We ran DFT (r2SCAN) on interstitially incorporated Mo in amorphous GeS<sub>2</sub> (q = +1, ensemble mean over amorphous models, lowest-energy site in each) (remark: a learned potential made the glass; the guest binds to a flaw of the glass in some cells) and found that its Q<sub>B</sub>(Mo) is 1.40 e and its N↑ − N↓ is 3 μB.
We ran HSE06 on r²SCAN geometries on an H atom (of a hydroxyl; nearest O at 0.982 and 1.91 Å; its O has Zn at 2.07 Å (which has 4 O), Zn at 2.10 Å (4 O), In at 2.20 Å (5 O)) at interstitial H (charge -1; as a hydroxyl; nearest metals Zn at 2.3 Å, Zn at 2.3 Å, Zn at 2.6 Å, In at 2.6 Å and In at 2.6 Å) in amorphous In-Zn oxide (In:Zn = 1:5) (remark: such values missed their lab check, which had only other elements; a learned potential made the glass; metals trap two of the electrons, and in HSE06 such forms are almost never as stable as charge +1) and found that its NQCC C_Q for ²H is 0.245 MHz and its η<sub>Q</sub> is 0.03.
We ran hybrid DFT (HSE06) on a silver substitutional on barium (Ag<sub>Ba</sub>) in rhombohedral BaTiO<sub>3</sub> (R3m) and found that its d<sub>NN</sub>(Ag–O) at q = +1 is 1.99 Å, its off-center distance of the Ag dopant, charge state +1 is 1.39 Å, its d<sub>NN</sub>(Ag–O) at q = -1 is 2.61 Å and its off-center distance of the Ag dopant, charge state -1 is 0.22 Å.
When randomly placed F atoms on W sites in W (Im-3m) (6.0 per 100 lattice sites) is calculated with r²SCAN on PBEsol geometries (remark: many defects may have changed form on relaxing), the Fermi-level DOS per atom is 0.44 states/(eV atom).